DFT results

According to r²SCAN+rVV10, C10H22Cl4Se2Sn (space group C2/c) has a ΔEf of -0.30 eV per atom. At the r²SCAN level, scandium cobalt germanide (Sc2Co2Ge) (space group C2/c) shows a ΔEf of -0.46 eV per atom. At the r²SCAN level, CuPtAsSe2 (space group Cmc21) shows a ΔEf of -0.41 eV per atom. At the r²SCAN level, the Sr-Au-Al compound SrAu5Al (space group I-4m2) shows a ΔEf of -0.51 eV per atom. At the r²SCAN level, silver selenide (Ag5Se) (space group P-62m) shows a ΔEf of 0.01 eV per atom. According to r²SCAN, the Nb-Ru-Ga compound Nb5Ru6Ga (space group C2/m) has a ΔEf of -0.34 eV per atom. At the r²SCAN+rVV10 level, C7H8N2O4 (space group P-1) shows a ΔEf of -0.45 eV per atom. According to r²SCAN, the Ca-Pd-Zn compound Ca3Pd2Zn3 (space group Cmcm) has a ΔEf of -0.54 eV per atom. According to r²SCAN, lithium iron nitride (LiFeN) (space group Pnma) has a ΔEf of -0.40 eV per atom. At the r²SCAN+rVV10 level, strontium cadmium bromide (Sr3CdBr8) (space group C222) shows a ΔEf of -2.00 eV per atom. At the r²SCAN+rVV10 level, C8H18ClLiN2O4 (space group Fdd2) shows a ΔEf of -0.52 eV per atom. According to r²SCAN, calcium zinc arsenide (Ca2ZnAs2) (space group Ibam) has a ΔEf of -1.13 eV per atom.